{"compound": "wurtzite aluminum nitride", "system": "point defect Cl_N, charge 0, atom: Cl with 4 Al at 2.12 to 2.36 Å and 3 N at 2.73 Å, part of the defect", "method": "PBEsol ΔSCF on r2SCAN geometries", "remark": "such values missed their lab check, which had only other elements", "Cl 2p core-level binding energy shift relative to substitutional Cl on the N site in charge state +2 [eV]": -2.47}
{"compound": "bare Mo(110) surface", "system": "Mo(CO)6 adsorbed on a full inhibitor layer of isopropanol (bound by iPrOH → C3H7O* + ½ H2; 3.9 per nm²), A = 1.54 nm², P = 10 Pa", "method": "transition-state theory on rev-vdW-DF2//r2SCAN+rVV10", "remark": "not checked against measurements; with estimated vibrations", "log10 θ_mol,eq (fractional, non-reactive) at 250 °C": -11.0}
{"compound": "amorphous InGaZnO4 of low density (4.75 g/cm³)", "system": "O atom (bonded to 1 In, 1 Ga and 1 Zn; 2.16 Å from the defect) at interstitial H (charge +1; as a hydroxyl; nearest metals Ga at 2.4 Å, Zn at 2.5 Å, Zn at 2.7 Å, Zn at 2.7 Å and Zn at 3.2 Å)", "method": "HSE06 on r2SCAN geometries", "remark": "such values missed their lab check; a learned potential made the glass; the sign means little, as η is near 1", "oxygen-17 quadrupolar coupling C_Q [MHz]": 2.98}
{"compound": "gas-phase dissociation AlMe3(C2H4) → AlMe2(C2H4) + CH3", "method": "ωB97M-V//ωB97X-D3(BJ)", "remark": "not checked against measurements", "bond dissociation energy (BDE) at 0 K [eV]": 2.73}
{"compound": "gas-phase dissociation TeMeBr → TeBr + CH3", "method": "PBE0-D3(BJ)//ωB97X-D3(BJ)", "remark": "not checked against measurements", "bond dissociation energy (BDE) at 0 K [eV]": 2.17}
{"compound": "amorphous organosilicate dielectric (SiCOH) containing one -CH3 group per silicon atom (simulated as Si22C22O33H66)", "system": "reaction Si-O + HCl → Si-Cl + H-O of one molecule with one Si-O bond, one bond chosen as representative, 1.63 Å long, coordination 3 O + 1 C at the attacked Si and 2 Si at the leaving O, angle at that O 145°", "method": "r2SCAN+rVV10", "remark": "the glass is a bond-switching model; rough, as the saddle's unstable mode wasn't resolved", "change in zero-point energy from the isolated gas molecule and empty glass to the transition state [eV]": 0.11}
{"compound": "monoclinic HfO2", "space_group": "P21/c", "system": "S on O's site, on the O site with 3 Hf neighbours at a mean 2.08 Å, net spin 1 μB at charge +1 and 0 μB at charge 0", "method": "DD-r2SCAN", "remark": "it has rearranged away from the named sites; one charge is never the lowest (negative U); the host also self-traps holes; such values missed their lab check", "vertical photoluminescence energy for hole capture at charge 0 [eV]": 0.87, "Franck-Condon photoionization energy for hole release from charge +1 [eV]": 3.45}
{"compound": "reaction Ru(C2H5)Cp(CO)2* → Ru(cyclo[CCHCHCHCH])(C2H5)(CO)2* + H* on Ru(0001) precovered with 10.1 O per nm²", "system": "A = 1.59 nm²", "method": "optB88-vdW//rev-vdW-DF2", "remark": "the same calculation in rev-vdW-DF2 missed its lab check on clean surfaces' barriers", "forward barrier Ea,fwd, referenced to the adsorbed reactant [eV]": 1.08}
{"compound": "hydroxylated (111) surface of MgO with 13.1 bridging OH nm⁻²", "system": "reaction OH* + aniline → NHPh* + H2O (surface group's replacement), surface supercell of 0.91 nm²", "method": "rev-vdW-DF2//r2SCAN+rVV10", "remark": "not checked against measurements; includes a rearrangement after desorption; the product isn't quite the equation's", "desorption energy of the gas-phase product [eV]": -0.71}
{"compound": "α-cristobalite SiO2(101) surface with 4.9 single silanol groups per nm²", "system": "surface O atom (bonded to Si, and to Ge of the adsorbate; 0.1 Å below the adsorbate-free surface's top heavy atom) beside the adsorbed product of the step Ge-O-H* + Hf(NMe2)4 → Ge-O-Hf(NMe2)3* + HNMe2 (earlier: GeCl4 binds at O-H and loses Cl as HCl, then H2O replaces the grafted group's Cl with OH, releasing HCl (three times)), coverage 0.61 × 10¹⁴ cm⁻²", "method": "r2SCAN on r2SCAN+rVV10 geometries", "remark": "the product may have lower forms", "Q_Bader of O (ground state) [e]": -1.48, "final-state Bader charge of O, including the core-hole charge [e]": -0.83}
{"compound": "the gas-phase reaction Si(CH3)2(N(CH3)2)2 + B(OH)(OSiH3)2 → Si(CH3)2(N(CH3)2)(OB(OSiH3)2) + HN(CH3)2", "system": "second reactant: a molecular model of boron's hydroxyl; surface modeled: silica", "method": "transition-state theory with Eckart tunneling on PW6B95-D3(BJ)//ωB97X-D3(BJ)", "remark": "not checked against measurements; part of the path wasn't followed, so the barrier may be higher", "log₁₀ of the rate coefficient in cm³ molecule⁻¹ s⁻¹ at 100 °C in the high-pressure limit": -23.0, "log₁₀ of the rate coefficient in cm³ molecule⁻¹ s⁻¹ at 200 °C in the high-pressure limit": -21.6, "log₁₀ of the rate coefficient in cm³ molecule⁻¹ s⁻¹ at 300 °C in the high-pressure limit": -20.7, "log₁₀ of the rate coefficient in cm³ molecule⁻¹ s⁻¹ at 400 °C in the high-pressure limit": -20.1}
{"compound": "tetragonal (P42/nmc) Hf0.5Zr0.5O2 with Ca on 3.12% of the cation sites and compensating vacancies on 1.56% of the O sites", "system": "clamped to the polar phase's (111) plane at -3% biaxial strain, in its own lowest orientation, one quasi-random Zr16Hf15CaO63 cell", "method": "r2SCAN+rVV10", "remark": "the tetragonal cell is distorted, and is tetragonal only on average", "mean atomic charge of Ca from Bader analysis [e]": 1.58, "mean atomic charge of Hf from Bader analysis [e]": 2.71, "mean atomic charge of Zr from Bader analysis [e]": 2.68, "mean atomic charge of O from Bader analysis [e]": -1.35}
{"compound": "gas-phase dissociative electron attachment e⁻ + AsMe2 → AsMe⁻ + CH3", "method": "CCSD(T)//ωB97X-D3(BJ)", "remark": "not checked against measurements", "thermodynamic threshold energy at 0 K [eV]": 1.76}
{"compound": "clean Si(001)-(2×1)", "system": "reaction Al (second layer) + Si (top layer) → Al (top layer) + Si (second layer) (direct exchange between the top two layers; the two bonded atoms swap places directly, with no adatom or vacancy to help), surface supercell of 2.36 nm²", "method": "HSE06-D3(BJ)//r2SCAN+rVV10", "remark": "not checked against measurements; its electronic state is in doubt", "activation energy Ea [eV]": 1.65, "barrier for the back reaction out of an intermediate [eV]": 2.03}
{"compound": "polar orthorhombic (Pca21) Hf0.5Zr0.5O2 with Y on 3.12% of the cation sites, Sc on 3.12% of the cation sites and compensating vacancies on 1.56% of the O sites", "system": "stress-free, one quasi-random Hf15Zr15YScO63 cell, uniform polarization reversal with the polar and spacer layers swapping roles", "method": "DFT (LDA)", "remark": "not checked against measurements", "energy difference between the reversed and initial states at fixed dopant positions [meV per formula unit]": 19.4, "½ΔP on switching, c-axis component [μC/cm2]": 51.9}
{"compound": "Si2Cl6 on Ni/Si-terminated NiSi(111)", "method": "RPBE//rev-vdW-DF2", "remark": "the same calculation in rev-vdW-DF2 missed its lab check", "adsorption energy (negative values indicate binding) [eV]": 0.39, "ΔE_form with HCl, SiH4 and H2 gases as the energy reference [eV]": -3.62}